Computed values

Formula	Space group	System	Theory	Remark	ΔE_f [eV]
orthorhombic Ge₂ScY	#26	neutral Sc-on-Y antisite defect, 32-atom cell, chemical potentials of the pure elements	DFT-PBEsol	-	0.13
monoclinic Ag₂CuFrSe₂	#12	neutral Ag monovacancy, 24-atom cell, chemical potentials of the pure elements	r2SCAN+D4	-	1.16
rhombohedral Ca₅Sr₃	#166	neutral Sr monovacancy (next to 3 Ca and 9 Sr), 32-atom supercell, Ca-rich conditions	DFT-PBEsol	-	1.09
monoclinic AlGa₂Sb₃	#8	neutral Ga monovacancy, 36-atom cell, chemical potentials of the pure elements	SevenNet-0 (machine-learned potential)	-	1.21
cubic Co₄MoPt	#216	neutral Mo-on-Pt antisite defect, 24-atom cell, chemical potentials of the pure elements	DFT-PBEsol	-	0.27
rhombohedral AgAuPt₂Sc₄	#166	neutral Pt monovacancy, 32-atom cell, chemical potentials of the pure elements	hybrid DFT (HSE06)	doubtful: it includes the strain energy of another functional's geometry	3.31
tetragonal AgCuZn₂	#119	neutral Cu-on-Ag antisite defect, 36-atom cell, chemical potentials of the pure elements	PET-OMat-S (machine-learned potential)	-	-0.10
monoclinic Br₃Hg₂Te	#14	neutral interstitial Li, 24-atom cell, chemical potentials of the pure elements	r2SCAN+D3(BJ)	-	-1.70
Ba2AuCu	Amm2	neutral Ba vacancy (6-fold site), 24-atom cell, from the pure elements	PET-OMAD-S (machine-learned potential)	-	1.50
triclinic Mg₂Pd₈Pt₃	#2	neutral Mg monovacancy, 26-atom cell, chemical potentials of the pure elements	r2SCAN+SOC	doubtful: it includes the strain energy of another functional's geometry	3.29
rhombohedral PPt₃Se₄Y₈	#166	neutral Y monovacancy (next to 3 Pt and 3 Se), 32-atom cell, chemical potentials of the pure elements	PET-OMat-S (machine-learned potential)	-	2.56
trigonal AlGaIn₄Sb₆	#156	neutral Sb monovacancy (site 4 of 6), 36-atom cell, chemical potentials of the pure elements	DFT (LDA)	doubtful: it includes the strain energy of another functional's geometry	2.84
cubic Al₄HfSc	#216	neutral Hf monovacancy, 48-atom cell, chemical potentials of the pure elements	hybrid DFT (HSE06)	doubtful: it includes the strain energy of another functional's geometry	2.54
Ca2Ir4ZnP3	P-4m2	neutral P vacancy (5-fold site), 30-atom cell, from the pure elements	hybrid DFT (HSE06)	doubtful: it includes the strain energy of another functional's geometry	2.81
monoclinic CGa₃N₃Si	#6	neutral Si self-interstitial, 32-atom cell, chemical potentials of the pure elements	LAK	doubtful: it includes the strain energy of another functional's geometry	9.61
rhombohedral BiCd₂O₆Y	#146	neutral O self-interstitial, 30-atom cell, chemical potentials of the pure elements	hybrid DFT (HSE06)	doubtful: it includes the strain energy of another functional's geometry	1.50
tetragonal Al₄CuMn₃	#123	neutral Mn-on-Cu antisite defect, 32-atom cell, chemical potentials of the pure elements	DFT (r2SCAN)	-	0.33
tetragonal Ga₄PtSr₂Zn₃	#115	neutral Ga monovacancy (site 3 of 3), 30-atom cell, chemical potentials of the pure elements	hybrid DFT (HSE06)	doubtful: it includes the strain energy of another functional's geometry	1.02
tetragonal AlPt₉Sn₂	#123	neutral Pt monovacancy (site 3 of 4), 24-atom cell, chemical potentials of the pure elements	r2SCAN+rVV10+SOC	doubtful: it includes the strain energy of another functional's geometry	1.23
monoclinic Co₅Fe₂Ni₅	#12	neutral Ni-on-Co antisite defect (next to 5 Co, 2 Fe and 5 Ni), 36-atom cell, chemical potentials of the pure elements	MACE-MPA-0 (machine-learned potential)	-	-0.10
tetragonal Ba₂Ga₃Sn₅	#115	neutral Ba monovacancy, 30-atom cell, chemical potentials of the pure elements	DFT-PBEsol	-	2.68
Cs2MgFeC6N6	Fm-3m	neutral N vacancy, 32-atom cell, from the pure elements	hybrid DFT (HSE06)	doubtful: it includes the strain energy of another functional's geometry	5.49
monoclinic S₄SnV	#13	neutral S-on-Sn antisite defect, 24-atom cell, chemical potentials of the pure elements	rVV10	-	1.68
Zn6SeTe5	Pm	neutral Zn-on-Te antisite (site 5 of 5), 24-atom cell, from the pure elements	TPSS	doubtful: it includes the strain energy of another functional's geometry	3.24
tetragonal CuGaHg₂Te₄	#82	neutral Cu self-interstitial, 32-atom cell, chemical potentials of the pure elements	DFT (r2SCAN)	doubtful	1.17
orthorhombic La₃Sn₂Zn₂	#71	neutral La monovacancy (7-fold site), 35-atom cell, chemical potentials of the pure elements	SevenNet-0 (machine-learned potential)	-	1.91
orthorhombic FeNi₅	#38	neutral Ni monovacancy (site 1 of 5), 36-atom supercell, Fe-rich conditions	PET-OMat-S (machine-learned potential)	-	1.45
tetragonal Fe₂Hf₃In	#123	neutral Hf self-interstitial, 24-atom cell, chemical potentials of the pure elements	DFT (LDA)	doubtful: it includes the strain energy of another functional's geometry	5.71
tetragonal Al₃NiPtRu	#99	neutral Ni-on-Pt antisite defect, 24-atom cell, chemical potentials of the pure elements	hybrid DFT (HSE06)	doubtful: it includes the strain energy of another functional's geometry	0.98
In5S8	I-4m2	neutral S vacancy (4-fold site), 26-atom cell, S-rich	hybrid DFT (HSE06)	doubtful: it includes the strain energy of another functional's geometry	-1.80
trigonal Mo₂SSe₇Ti₂	#156	neutral Ti monovacancy (site 2 of 2), 36-atom cell, chemical potentials of the pure elements	PET-OMAD-S (machine-learned potential)	doubtful: it includes the strain energy of another functional's geometry	4.19
rhombohedral IrNi₂Sc₄	#166	neutral interstitial H, 28-atom cell, chemical potentials of the pure elements	r2SCAN+SOC	-	-0.68